Formula, Case, Functional, Remark, "ETS − EIS, with the adsorbed reactant as initial state [eV]"
reaction Ru(acac)3* → Ru(CH3C(O)CHC(CH2)O)(acac)2* + H* on Ru(0001) precovered with 5.0 H per nm², "1.59 nm² cell, acac: acetylacetonate", RPBE//rev-vdW-DF2, "the search may have missed a lower arrangement of the layer; the reactant is unbound in this method, so this means little", 0.25
elementary step SiH2OH* + * → SiH2* + OH* on Mo(110), -, rev-vdW-DF2, this method missed its lab check, 0.47
CH2(a) → CH(a) + H(a) on the Rh(211) facet, -, rev-vdW-DF2, this method missed its lab check, 0.22